Calculated properties

UPt2Ge2 in P4/nmm / DFT-PBEsol / magnetic moment per atom 0.00 μ_B/atom
FeSr₂SbO₆ in I4/m, no. 87 / r2SCAN+U / magnetic moment per atom 0.00 μ_B/atom